DFT results

NaLaHfSnO6 (I-4); HSE03 (remark: doubtful: it includes the strain energy of another functional's geometry); enthalpy of mixing ΔH_mix from the I-42m end members NaLaHf2O6 and NaLaSn2O6 -10.77 meV per atom